First-principles data

Within r2SCAN + a Boltzmann size-effect model, Pt2CuIn (space group #123) ((101)-oriented single crystal, current direction [010], completely diffuse boundary scattering at the surfaces) (remark: not checked against measurements; its bulk resistivity comes from a calculation that missed its lab check) is found to have a 295 K resistivity of a 5 nm-thick film of 25.5 uOhm cm, a 295 K resistivity of a 10 nm-thick film of 17.9 uOhm cm and a 295 K resistivity of a 20 nm-thick film of 13.5 uOhm cm.
Within r2SCAN + a Boltzmann size-effect model, Re2C (space group #194) ((11-20) single crystal, in-plane transport perpendicular to [1-100], fully diffuse surface scattering (p = 0)) (remark: not checked against measurements; its bulk resistivity comes from a calculation that missed its lab check) is found to have a 295 K resistivity of a 5 nm-thick film of 7.10 uOhm cm, a 295 K resistivity of a 10 nm-thick film of 5.78 uOhm cm and a 295 K resistivity of a 20 nm-thick film of 5.06 uOhm cm.
D023 zirconium trialuminide (space group #139) (top surface (001), transport within that plane at right angles to [100], monocrystalline, completely diffuse boundary scattering, D0_23 ordering) was studied in r2SCAN + a Boltzmann size-effect model (remark: not checked against measurements; its bulk resistivity comes from a calculation that missed its lab check), where its 295 K resistivity of a 5 nm-thick film equals 17.8 uOhm cm, its 295 K resistivity of a 10 nm-thick film equals 13.8 uOhm cm and its 295 K resistivity of a 20 nm-thick film equals 11.3 uOhm cm.
β-tungsten monoboride (monocrystalline, zero surface specularity, mean over crystallographic orientations) was studied in PBEsol + a Boltzmann size-effect model (remark: not checked against measurements; its bulk resistivity comes from a calculation that missed its lab check), where its 295 K resistivity of a 5 nm-thick film equals 20.5 uOhm cm, its 295 K resistivity of a 10 nm-thick film equals 16.8 uOhm cm, its 295 K resistivity of a 20 nm-thick film equals 14.9 uOhm cm and its 295 K resistivity of a 50 nm-thick film equals 13.9 uOhm cm.
B33 ZrAl (monocrystalline, zero surface specularity, mean over crystallographic orientations) was studied in r2SCAN + spin-orbit coupling + a Boltzmann size-effect model (remark: not checked against measurements; its bulk resistivity comes from a calculation that missed its lab check), where its 295 K resistivity of a 5 nm-thick film equals 54.6 uOhm cm, its 295 K resistivity of a 10 nm-thick film equals 45.3 uOhm cm, its 295 K resistivity of a 20 nm-thick film equals 40.7 uOhm cm and its 295 K resistivity of a 50 nm-thick film equals 38.1 uOhm cm.
ScOs2 (space group #194) (monocrystalline, zero surface specularity, mean over crystallographic orientations) was studied in r2SCAN + spin-orbit coupling + a Boltzmann size-effect model (remark: not checked against measurements; its bulk resistivity comes from a calculation that missed its lab check; the mean free path is too short for Boltzmann transport to be reliable), where its 295 K resistivity of a 5 nm-thick film equals 137 uOhm cm, its 295 K resistivity of a 10 nm-thick film equals 129 uOhm cm, its 295 K resistivity of a 20 nm-thick film equals 126 uOhm cm and its 295 K resistivity of a 50 nm-thick film equals 124 uOhm cm.
Within r2SCAN + a Boltzmann size-effect model, D022 niobium trialuminide ((110)-oriented D0_22 single crystal, current direction [1-11], completely diffuse boundary scattering at the surfaces) (remark: not checked against measurements; its bulk resistivity comes from a calculation that missed its lab check) is found to have a 295 K resistivity of a 5 nm-thick film of 76.5 uOhm cm, a 295 K resistivity of a 10 nm-thick film of 53.2 uOhm cm and a 295 K resistivity of a 20 nm-thick film of 39.3 uOhm cm.
Within r2SCAN + a Boltzmann size-effect model, CaNi2P2 (space group #139) ((110)-oriented single crystal, current direction [1-11], completely diffuse boundary scattering at the surfaces) (remark: not checked against measurements; its bulk resistivity comes from a calculation that missed its lab check) is found to have a 295 K resistivity of a 5 nm-thick film of 21.9 uOhm cm, a 295 K resistivity of a 10 nm-thick film of 16.7 uOhm cm and a 295 K resistivity of a 20 nm-thick film of 14.0 uOhm cm.
Within r2SCAN + a Boltzmann size-effect model, Sc3MgRu2 (space group #123) ((111)-oriented single crystal, current direction [1-10], completely diffuse boundary scattering at the surfaces) (remark: not checked against measurements; its bulk resistivity comes from a calculation that missed its lab check) is found to have a 295 K resistivity of a 5 nm-thick film of 32.3 uOhm cm, a 295 K resistivity of a 10 nm-thick film of 22.3 uOhm cm and a 295 K resistivity of a 20 nm-thick film of 17.1 uOhm cm.
L12 TiRh3 ((111) single crystal, in-plane transport perpendicular to [10-1], fully diffuse surface scattering (p = 0)) was studied in r2SCAN + a Boltzmann size-effect model (remark: not checked against measurements; its bulk resistivity comes from a calculation that missed its lab check), where its 295 K resistivity of a 5 nm-thick film equals 19.7 uOhm cm, its 295 K resistivity of a 10 nm-thick film equals 15.8 uOhm cm and its 295 K resistivity of a 20 nm-thick film equals 13.8 uOhm cm.
Within PBEsol + a Boltzmann size-effect model, YIr2Si2 (space group I4/mmm) (averaged over orientations, single crystal with fully diffuse surfaces) (remark: not checked against measurements; its bulk resistivity comes from a calculation that missed its lab check) is found to have a 295 K resistivity of a 5 nm-thick film of 37.7 uOhm cm, a 295 K resistivity of a 10 nm-thick film of 29.0 uOhm cm, a 295 K resistivity of a 20 nm-thick film of 24.2 uOhm cm and a 295 K resistivity of a 50 nm-thick film of 21.4 uOhm cm.
Ta2N (ditantalum nitride) (space group #164) ((11-20)-oriented single crystal, current direction [0001], completely diffuse boundary scattering at the surfaces) was studied in r2SCAN + a Boltzmann size-effect model (remark: not checked against measurements; its bulk resistivity comes from a calculation that missed its lab check), where its 295 K resistivity of a 5 nm-thick film equals 19.7 uOhm cm, its 295 K resistivity of a 10 nm-thick film equals 16.0 uOhm cm and its 295 K resistivity of a 20 nm-thick film equals 14.3 uOhm cm.
Within r2SCAN + a Boltzmann size-effect model, fcc copper ((111)-oriented single crystal, current direction [10-1], completely diffuse boundary scattering at the surfaces) is found to have a 295 K resistivity of a 5 nm-thick film of 6.13 uOhm cm, a 295 K resistivity of a 10 nm-thick film of 4.06 uOhm cm and a 295 K resistivity of a 20 nm-thick film of 2.93 uOhm cm.
bcc tantalum ((001)-oriented single crystal, current direction [100], completely diffuse boundary scattering at the surfaces) was studied in r2SCAN + a Boltzmann size-effect model, where its 295 K resistivity of a 5 nm-thick film equals 18.6 uOhm cm, its 295 K resistivity of a 10 nm-thick film equals 16.1 uOhm cm and its 295 K resistivity of a 20 nm-thick film equals 15.0 uOhm cm.
SrCu2Ga (space group #166) (monocrystalline, zero surface specularity, mean over crystallographic orientations) was studied in PBEsol + a Boltzmann size-effect model (remark: not checked against measurements; its bulk resistivity comes from a calculation that missed its lab check), where its 295 K resistivity of a 5 nm-thick film equals 44.7 uOhm cm, its 295 K resistivity of a 10 nm-thick film equals 34.8 uOhm cm, its 295 K resistivity of a 20 nm-thick film equals 29.6 uOhm cm and its 295 K resistivity of a 50 nm-thick film equals 26.5 uOhm cm.
Within r2SCAN + a Boltzmann size-effect model, CrB-type niobium monoboride (space group #63) ((001) single crystal, in-plane transport perpendicular to [100], fully diffuse surface scattering (p = 0)) (remark: not checked against measurements; its bulk resistivity comes from a calculation that missed its lab check) is found to have a 295 K resistivity of a 5 nm-thick film of 21.3 uOhm cm, a 295 K resistivity of a 10 nm-thick film of 15.4 uOhm cm and a 295 K resistivity of a 20 nm-thick film of 12.0 uOhm cm.
Li2PdGa (space group #216) (monocrystalline, zero surface specularity, mean over crystallographic orientations) was studied in PBEsol + a Boltzmann size-effect model (remark: not checked against measurements; its bulk resistivity comes from a calculation that missed its lab check), where its 295 K resistivity of a 5 nm-thick film equals 15.9 uOhm cm, its 295 K resistivity of a 10 nm-thick film equals 12.1 uOhm cm, its 295 K resistivity of a 20 nm-thick film equals 10.1 uOhm cm and its 295 K resistivity of a 50 nm-thick film equals 8.95 uOhm cm.
IrO2 (space group P42/mnm) ((101) top surface, current along [010], single crystal with fully diffuse surfaces) was studied in r2SCAN + a Boltzmann size-effect model (remark: not checked against measurements; its bulk resistivity comes from a calculation that missed its lab check), where its 295 K resistivity of a 5 nm-thick film equals 15.4 uOhm cm, its 295 K resistivity of a 10 nm-thick film equals 11.5 uOhm cm and its 295 K resistivity of a 20 nm-thick film equals 9.34 uOhm cm.
V2B3 (space group #63) ((001)-oriented single crystal, current direction [100], completely diffuse boundary scattering at the surfaces) was studied in r2SCAN + a Boltzmann size-effect model (remark: not checked against measurements; its bulk resistivity comes from a calculation that missed its lab check), where its 295 K resistivity of a 5 nm-thick film equals 26.9 uOhm cm, its 295 K resistivity of a 10 nm-thick film equals 19.8 uOhm cm and its 295 K resistivity of a 20 nm-thick film equals 16.1 uOhm cm.
ScGe (space group Cmcm) ((011) top surface, current along [100], single crystal with fully diffuse surfaces) was studied in r2SCAN + a Boltzmann size-effect model (remark: not checked against measurements; its bulk resistivity comes from a calculation that missed its lab check), where its 295 K resistivity of a 5 nm-thick film equals 156 uOhm cm, its 295 K resistivity of a 10 nm-thick film equals 107 uOhm cm and its 295 K resistivity of a 20 nm-thick film equals 83.6 uOhm cm.
Within r2SCAN + a Boltzmann size-effect model, LiPdIn2 (space group #225) ((110) single crystal, in-plane transport perpendicular to [1-10], fully diffuse surface scattering (p = 0)) (remark: not checked against measurements; its bulk resistivity comes from a calculation that missed its lab check) is found to have a 295 K resistivity of a 5 nm-thick film of 18.6 uOhm cm, a 295 K resistivity of a 10 nm-thick film of 14.3 uOhm cm and a 295 K resistivity of a 20 nm-thick film of 11.9 uOhm cm.
Within r2SCAN + spin-orbit coupling + a Boltzmann size-effect model, Ti2PbC MAX phase (monocrystalline, zero surface specularity, mean over crystallographic orientations) (remark: not checked against measurements; its bulk resistivity comes from a calculation that missed its lab check) is found to have a 295 K resistivity of a 5 nm-thick film of 72.7 uOhm cm, a 295 K resistivity of a 10 nm-thick film of 58.6 uOhm cm, a 295 K resistivity of a 20 nm-thick film of 51.3 uOhm cm and a 295 K resistivity of a 50 nm-thick film of 47.2 uOhm cm.
Within PBEsol + a Boltzmann size-effect model, beta-LiPb (monocrystalline, zero surface specularity, mean over crystallographic orientations) (remark: not checked against measurements; its bulk resistivity comes from a calculation that missed its lab check; the phonons aren't converged; the lattice has imaginary phonons at 295 K in one or more functionals) is found to have a 295 K resistivity of a 5 nm-thick film of 22.0 uOhm cm, a 295 K resistivity of a 10 nm-thick film of 17.0 uOhm cm, a 295 K resistivity of a 20 nm-thick film of 14.7 uOhm cm and a 295 K resistivity of a 50 nm-thick film of 13.4 uOhm cm.
B2 PdCu (space group #221) (monocrystalline, zero surface specularity, mean over crystallographic orientations) was studied in PBEsol + a Boltzmann size-effect model (remark: not checked against measurements; its bulk resistivity comes from a calculation that missed its lab check), where its 295 K resistivity of a 5 nm-thick film equals 13.1 uOhm cm, its 295 K resistivity of a 10 nm-thick film equals 9.06 uOhm cm, its 295 K resistivity of a 20 nm-thick film equals 6.79 uOhm cm and its 295 K resistivity of a 50 nm-thick film equals 5.32 uOhm cm.
Ti2Rh (space group #139) ((111)-oriented single crystal, current direction [1-10], completely diffuse boundary scattering at the surfaces) was studied in r2SCAN + a Boltzmann size-effect model (remark: not checked against measurements; its bulk resistivity comes from a calculation that missed its lab check), where its 295 K resistivity of a 5 nm-thick film equals 14.8 uOhm cm, its 295 K resistivity of a 10 nm-thick film equals 11.7 uOhm cm and its 295 K resistivity of a 20 nm-thick film equals 10.0 uOhm cm.
Within RPBE + a Boltzmann size-effect model, SnP (space group I4mm) (averaged over orientations, single crystal with fully diffuse surfaces) (remark: not checked against measurements; its bulk resistivity comes from a calculation that missed its lab check) is found to have a 295 K resistivity of a 5 nm-thick film of 70.0 uOhm cm, a 295 K resistivity of a 10 nm-thick film of 50.4 uOhm cm, a 295 K resistivity of a 20 nm-thick film of 39.8 uOhm cm and a 295 K resistivity of a 50 nm-thick film of 33.5 uOhm cm.
Within r2SCAN + a Boltzmann size-effect model, alpha-ThSi2-type lanthanum disilicide (space group #141) ((110)-oriented single crystal, current direction [1-10], completely diffuse boundary scattering at the surfaces) (remark: not checked against measurements; its bulk resistivity comes from a calculation that missed its lab check) is found to have a 295 K resistivity of a 5 nm-thick film of 36.6 uOhm cm, a 295 K resistivity of a 10 nm-thick film of 29.4 uOhm cm and a 295 K resistivity of a 20 nm-thick film of 25.6 uOhm cm.
Within r2SCAN + a Boltzmann size-effect model, ScNi (space group #221) ((001)-oriented single crystal, current direction [100], completely diffuse boundary scattering at the surfaces) (remark: not checked against measurements; its bulk resistivity comes from a calculation that missed its lab check) is found to have a 295 K resistivity of a 5 nm-thick film of 12.0 uOhm cm, a 295 K resistivity of a 10 nm-thick film of 10.3 uOhm cm and a 295 K resistivity of a 20 nm-thick film of 9.30 uOhm cm.
Within r2SCAN + a Boltzmann size-effect model, Al6Re (space group Cmcm) ((101) top surface, current in that plane and perpendicular to [010], single crystal with fully diffuse surfaces) (remark: not checked against measurements; its bulk resistivity comes from a calculation that missed its lab check) is found to have a 295 K resistivity of a 5 nm-thick film of 88.0 uOhm cm, a 295 K resistivity of a 10 nm-thick film of 73.6 uOhm cm and a 295 K resistivity of a 20 nm-thick film of 66.3 uOhm cm.
hexagonal WC (space group P-6m2) (averaged over orientations, single crystal with fully diffuse surfaces) was studied in r2SCAN + a Boltzmann size-effect model (remark: not checked against measurements; its bulk resistivity comes from a calculation that missed its lab check), where its 295 K resistivity of a 5 nm-thick film equals 38.4 uOhm cm, its 295 K resistivity of a 10 nm-thick film equals 26.5 uOhm cm, its 295 K resistivity of a 20 nm-thick film equals 19.7 uOhm cm and its 295 K resistivity of a 50 nm-thick film equals 15.4 uOhm cm.
Within r2SCAN + a Boltzmann size-effect model, MgIn (space group #123) ((001)-oriented single crystal, current direction [100], completely diffuse boundary scattering at the surfaces) (remark: not checked against measurements; its bulk resistivity comes from a calculation that missed its lab check) is found to have a 295 K resistivity of a 5 nm-thick film of 10.3 uOhm cm, a 295 K resistivity of a 10 nm-thick film of 7.72 uOhm cm and a 295 K resistivity of a 20 nm-thick film of 6.36 uOhm cm.
CaAg (space group #63) ((111) single crystal, in-plane transport perpendicular to [1-10], fully diffuse surface scattering (p = 0)) was studied in r2SCAN + a Boltzmann size-effect model (remark: not checked against measurements; its bulk resistivity comes from a calculation that missed its lab check), where its 295 K resistivity of a 5 nm-thick film equals 28.0 uOhm cm, its 295 K resistivity of a 10 nm-thick film equals 19.6 uOhm cm and its 295 K resistivity of a 20 nm-thick film equals 15.0 uOhm cm.